Computed values

r²SCAN+rVV10 run on CdZnInOF5 [Pc] finished: cell volume per atom = 13.2 Å³ per atom